r2SCAN+rVV10 gives CuSrBr3 (Pna2_1, no. 33) a Cu 3d electron count per atom (filled states) of 9.9, a centre of gravity of the occupied Cu 3d states with respect to the top of the valence band of -0.72 eV, a Br 4p electron count per atom (filled states) of 5.7 and a centre of gravity of the occupied Br 4p states with respect to the top of the valence band of -3.26 eV.
r2SCAN+rVV10 predicts that CrCu2Rb2Te4 (C2/m, no. 12) has a Rb 4p electron count per atom (filled states) of 6.0, an E_F-referenced center of mass of the occupied Rb 4p partial DOS of -11.73 eV, a Cu 3d electron count per atom (filled states) of 9.8, an E_F-referenced center of mass of the occupied Cu 3d partial DOS of -2.44 eV, a Cr 3d electron count per atom (filled states) of 4.8 and an E_F-referenced center of mass of the occupied Cr 3d partial DOS of -2.08 eV.
r2SCAN+rVV10 gives C24H30Cl4N4O2 (P-1, no. 2) a C 2p electron count per atom (filled states) of 2.8, a centre of gravity of the occupied C 2p states with respect to the top of the valence band of -5.09 eV, a H 1s electron count per atom (filled states) of 0.6, a centre of gravity of the occupied H 1s states with respect to the top of the valence band of -6.22 eV, an O 2p electron count per atom (filled states) of 5.0 and a centre of gravity of the occupied O 2p states with respect to the top of the valence band of -4.11 eV.
r²SCAN gives Cr5Se8 (P-3m1, no. 164) a Cr 3d electron count per atom (filled states) of 4.8, an E_F-referenced center of mass of the occupied Cr 3d partial DOS of -2.23 eV, a Se 4p electron count per atom (filled states) of 4.5 and an E_F-referenced center of mass of the occupied Se 4p partial DOS of -2.89 eV.
r²SCAN predicts that Ni3CoSi4 (Pm, no. 6) has a Co 3d electron count per atom (filled states) of 8.1, an E_F-referenced center of mass of the occupied Co 3d partial DOS of -2.26 eV, a Ni 3d electron count per atom (filled states) of 8.9, an E_F-referenced center of mass of the occupied Ni 3d partial DOS of -2.95 eV, a Si 3p electron count per atom (filled states) of 2.9 and an E_F-referenced center of mass of the occupied Si 3p partial DOS of -4.61 eV.
r2SCAN+rVV10 gives MoTa2Te6 (Cm, no. 8) a Ta 5d electron count per atom (filled states) of 4.1, an E_F-referenced center of mass of the occupied Ta 5d partial DOS of -2.32 eV, a Mo 4d electron count per atom (filled states) of 5.4, an E_F-referenced center of mass of the occupied Mo 4d partial DOS of -2.15 eV, a Te 5s electron count per atom (filled states) of 1.8 and an E_F-referenced center of mass of the occupied Te 5s partial DOS of -11.20 eV.
r²SCAN predicts that ScBa3B9O18 (P6_3/m, no. 176) has an O 2p electron count per atom (filled states) of 5.0 and a centre of gravity of the occupied O 2p states with respect to the top of the valence band of -2.73 eV.
r2SCAN+rVV10 gives C12H10N2O4S (P-1, no. 2) a N 2p electron count per atom (filled states) of 2.9, a centre of gravity of the occupied N 2p states with respect to the top of the valence band of -6.50 eV, a S 3p electron count per atom (filled states) of 1.6 and a centre of gravity of the occupied S 3p states with respect to the top of the valence band of -7.65 eV.